- 4H-SiC in P63mc, B on Si's site, 4H polytype, charge -1, C3v symmetry, local vibrational mode: the 2nd highest of 3, 2-fold degenerate, in a phonon gap: DFT (r2SCAN) fraction of the mode's kinetic energy on a C atom 1.77 Å from the defect's B atom (largest fraction among 3 such atoms) 0.24, squared amplitude of the normalized mass-weighted eigenvector on a C atom 1.77 Å from the defect B, 2nd largest of 3 such values 0.20, mode KE fraction on one C at 1.77 Å from defect B (3rd highest of 3 values) 0.18, proportion of the vibrational mode's kinetic energy localised on the boron of the defect 0.14